Calculated properties

According to HSE06, sodium substituting for indium (Na_In) in rhombohedral zinc indium gallium oxide (ZnInGaO4) (space group R3m, No. 160) (remark: a charge may not be stable) has a zero phonon line (electron capture at charge -1) of 2.09 eV, a relaxation energy (electron capture at charge -1) of 1.02 eV, a mean phonon energy (electron capture at charge -1) of 44 meV, a lower bound on the Huang Rhys factor (electron capture at charge -1) of 23.5, a classical barrier to nonradiative capture (electron capture at charge -1) of 0.28 eV and an emission peak if radiative (electron capture at charge -1) of 1.07 eV.
According to LAK on r2SCAN geometries, an In atom (neighbours O at 2.02, 2.07, 2.10 and 2.56 Å; nearest metal Zn at 2.97 Å; 1.99 Å from the defect) with the most spin in its sphere at an O vacancy (charge +1; the missing O was bonded to 3 In and 1 Zn; nearest metals Zn at 1.9 Å, In at 2.0 Å, In at 2.4 Å, In at 2.7 Å and Zn at 3.5 Å) in a-InGaZnO (In:Ga:Zn = 2:1:1) (remark: not checked against measurements; a learned potential made the glass; the isotropic part lacks core polarization; this form is never the stable one in HSE06) has an isotropic ¹¹⁵In hyperfine coupling of 2077 MHz, a principal ¹¹⁵In hyperfine value (smallest in size) of 1992 MHz, a principal ¹¹⁵In hyperfine value (middle in size) of 1993 MHz and a principal ¹¹⁵In hyperfine value (largest in size) of 2247 MHz.
At the PBEsol level, symmetric [1-210] tilt GB on the (20-25) plane in hcp Zr (remark: not checked against measurements; the work of separation may be too high; may depend on the cell's size) shows a work of separation of 3.34 J/m².
According to r2SCAN+rVV10//rev-vdW-DF2, BH2F adsorbed on Rh(211) (remark: the same calculation in rev-vdW-DF2 missed its lab check on binding energies; some starts fell apart, so it may be short-lived; the slab's lower magnetic state isn't used) has a harmonic free energy of adsorption at 10 Pa (200 °C) of -1.31 eV, a harmonic free energy of adsorption at 10 Pa (300 °C) of -1.06 eV and a harmonic free energy of adsorption at 10 Pa (400 °C) of -0.83 eV.
At the a mean-field microkinetic model on optB88-vdW//rev-vdW-DF2 (worse than guessing on published processes) level, NbSi2-on-NbSi2(10-12) thermal ALD (Si termination, Nb(N(CH3)2)5 first, SiH3Cl second) (doses: 10 Pa for 2 s then 100 Pa for 10 s, with 5 s purges) (remark: this model missed its lab check; growth from the precursor alone may be false; the model has no sink for the precursor's carbon, so any that stays limits growth; saturation is unsure, as dense layers rebuild the surface; no growth of NbSi2, with solid SiC favoured; that may be false, as this functional puts deposition too far uphill) shows a net Nb growth per cycle (200 °C) of 0.00 atoms/nm² and a net Si growth per cycle (200 °C) of 0.00 atoms/nm².
At the HSE06 on r2SCAN geometries level, an O atom (bonded to 4 In; 2.83 Å from the defect) at an O vacancy (charge 0; the missing O was bonded to 2 In and 1 Ga; nearest metals Ga at 1.6 Å, In at 2.0 Å, In at 2.6 Å, In at 2.9 Å and In at 3.7 Å) in non-crystalline In-Ga oxide of metal composition In:Ga = 3:1 (remark: such values missed their lab check; a learned potential made the glass) shows a quadrupole coupling C_Q of ¹⁷O of -2.21 MHz.
According to ωB97M-V//ωB97X-D3(BJ), the gas-phase dissociation Si(nPr)F3⁺ → Si(nPr)F2 + F⁺ (remark: not checked against measurements) has a dissociation energy at 0 K of 13.92 eV.
According to r²SCAN, an O atom (neighbours Ga at 1.85 Å (which has 4 O), Zn at 2.02 Å (4 O), Zn at 2.05 Å (4 O), Zn at 2.15 Å (5 O); 2.3 Å from the defect) at interstitial H (charge 0; as H on metal; nearest metals Zn at 1.8 Å, Zn at 1.9 Å, Ga at 2.5 Å, Ga at 3.2 Å and Zn at 3.5 Å) in non-crystalline Ga-Zn oxide of metal composition Ga:Zn = 1:1 (remark: a learned potential made the glass; the structure isn't a minimum in HSE06; this form is never the stable one in HSE06) has an isotropic ¹⁷O hyperfine coupling of -51.0 MHz, a principal ¹⁷O hyperfine value (smallest in size) of -21.0 MHz, a principal ¹⁷O hyperfine value (middle in size) of -22.0 MHz and a principal ¹⁷O hyperfine value (largest in size) of -111 MHz.
At the harmonic transition-state theory on rev-vdW-DF2 level, CH3CH2OH(ads) → CH3CH2O(ads) + H(ads) on the Co(0001) surface (remark: this method missed its lab check on barriers) shows a log10 of the forward rate constant in s⁻¹ (200 °C) of 6.7, a log10 of the forward rate constant in s⁻¹ (300 °C) of 7.8, a log10 of the forward rate constant in s⁻¹ (400 °C) of 8.6, a log10 of the backward rate constant in s⁻¹ (300 °C, per site at unit coverages) of 0.4 and a log10 of the reaction probability per collision from the gas (300 °C) of -3.2.
According to r2SCAN with HSE06 band edges, cadmium substituting for zirconium (Cd_Zr) in tetragonal ZrO2 (remark: a further charge may be stable) has a highest stable charge of 0.00 e and a lowest stable charge of -2 e.
According to CCSD(T)//ωB97X-D3(BJ), gaseous InCl3(OH2) (name: aquatrichloroindium) (remark: not checked against measurements) has a vertical ionization energy of 11.43 eV, an adiabatic ionization energy of 10.42 eV, a vertical electron affinity of 0.56 eV, an adiabatic electron affinity (the anion is in loosely held pieces) of 1.99 eV and an anion vertical detachment energy (the anion is in loosely held pieces) of 3.85 eV.
At the a collision-limit estimate on ωB97M-V//PBE0-D3(BJ) level, the gas-phase reaction Co(dmap)2 → Co(dmap) + dmap (dmap: 1-dimethylamino-2-propoxo) (remark: not checked against measurements) shows a log10 of an upper bound on the high-pressure rate constant in s⁻¹ (200 °C) of -30.0, a log10 of an upper bound on the high-pressure rate constant in s⁻¹ (300 °C) of -20.8 and a log10 of an upper bound on the high-pressure rate constant in s⁻¹ (400 °C) of -14.4.
At the harmonic transition-state theory on RPBE//rev-vdW-DF2 level, the reaction Al(N(CH3)2)(MeCp)* → Al(MeCp)* + N(CH3)2* on Al/Sc-terminated Al3Sc(111) shows a log10 of the forward rate constant in s⁻¹ (200 °C) of 8.0, a log10 of the forward rate constant in s⁻¹ (300 °C) of 8.9, a log10 of the forward rate constant in s⁻¹ (400 °C) of 9.6 and a log10 of the backward rate constant in s⁻¹ (300 °C, per site at unit coverages) of 7.1.
According to scalar-relativistic r2SCAN, the oxygen–selenium neutral-atom pair in isolation (state: lowest found, energy reference: free atoms) (remark: not checked against measurements) has an interaction energy (0.45 Å apart) of 763.3 eV, an interaction energy (0.5 Å apart) of 560.3 eV, an interaction energy (0.6 Å apart) of 321.3 eV, an interaction energy (0.7 Å apart) of 193.6 eV, an interaction energy (0.8 Å apart) of 114.2 eV and an interaction energy (0.9 Å apart) of 64.33 eV.
At the RPBE ΔSCF on r2SCAN+rVV10 geometries level, a C atom (bonded to 3 H and C) of intact adsorbed EtSH on pristine NiAl (110) facet (at a coverage of 1.08/nm²) (remark: not checked against measurements; the hole is probably overscreened in this small cell; a charge-transfer final state, so the main line may lie higher) shows a core-level C 1s binding-energy shift (relative to C bonded to 3 H and C in gaseous EtSH, after adding the adsorbate-free surface's work function) of -0.39 eV.
According to CCSD(T)//ωB97X-D3(BJ), the gas-phase ion-pair formation e⁻ + SnH3 → SnH2⁺ (as loosely held pieces) + H⁻ + e⁻ (remark: not checked against measurements) has a thermochemical threshold energy at 0 K of 9.04 eV.
At the B2GP-PLYP-D3(BJ)//ωB97X-D3(BJ) level, gaseous SeS (name: selenium monosulfide) (remark: not checked against measurements) shows a vertical ionization energy of 9.06 eV, an adiabatic ionization energy of 9.07 eV, a vertical electron affinity of 1.54 eV and an anion vertical detachment energy of 1.81 eV.
According to ωB97M-V//ωB97X-D3(BJ), gaseous RuCp(allyl) (name: (allyl)(cyclopentadienyl)ruthenium) has a Ru 4d share of the orbital emptied by vertical ionization of 72 %, a C 2p share of the orbital emptied by vertical ionization of 26 % and a root-mean-square radius of the orbital emptied by vertical ionization of 1.5 Å.
At the HSE06 on r2SCAN+rVV10 geometries level, α-PbO2-like TiO2 with 2 Ti → Dy and 1 O vacancy per 8-formula-unit cell (lowest-energy configuration found, zero stress) (remark: the same calculation in r2SCAN+rVV10 missed its lab check; the α-PbO2-type cell is probably only metastable; the α-PbO2-type cell is partly reconstructed; these methods wrongly put other TiO2 phases below rutile; the α-PbO2-type cell's phonons weren't tested) shows an energy relative to the rutile phase of -65.6 meV per formula unit.
According to HSE06, carbon substituting for oxygen complexed with germanium substituting for silicon (C_O–Ge_Si) in α-quartz SiO2 (charge -1, spin 1/2, about C1 symmetry, nucleus: Ge with 3 O at 1.78 Å and 1 C at 1.82 Å, part of the defect, 1.82 Å from the atom with the most spin) (remark: the isotropic part lacks core polarization) has a principal ⁷³Ge hyperfine value (smallest in size) of 25.6 MHz, a principal ⁷³Ge hyperfine value (middle in size) of 31.0 MHz and a principal ⁷³Ge hyperfine value (largest in size) of 31.8 MHz.
At the r2SCAN on HSE06 geometries level, the nitrogen interstitial (N_i) in wurtzite ZnO (space group P63mc, No. 186) (charge +1, spin 1, about Cs symmetry, nucleus: Zn with 4 O at 1.91 to 2.11 Å, 2.81 Å from the atom with the most spin) shows a quadrupole coupling eQVzz/h of ⁶⁷Zn of 44.1 MHz and a net spin on the atom (in its Voronoi cell) of 0.014 electrons.
According to ωB97M-V//ωB97X-D3(BJ), the gas-phase dissociation RuEt(CO)2 → RuEt(CO) + CO (remark: not checked against measurements) has a bond dissociation energy at 0 K of 1.73 eV.
At the r2SCAN+rVV10 level, the reaction Ga* + 3 F* + 3 Si(CH3)3(OCH3)(g) → Ga vacancy + Ga(OCH3)3(g) + 3 SiF(CH3)3(g) at a top Ga atom (originally bonded to 3 F and 2 O) on fluorinated β-Ga2O3(010), with 11.6 F per nm² (1.37 nm² cell) (remark: this method missed its lab check on which materials etch; the surface is metastable, as it has a lower form) shows an overall reaction energy per atom removed of 4.14 eV.
According to PBEsol, the band of the symmetric Si-C stretch of CH3 bonded to Si (one mode per cell) at the reacting site after the step Si-H* + SiMe3(NMe2) → Si-SiMe3* + HNMe2 on Si(110), with one H on each top Si atom (1.3 nm² cell) (remark: the product may have lower forms) has a mean length of the stretching bonds of 1.879 Å.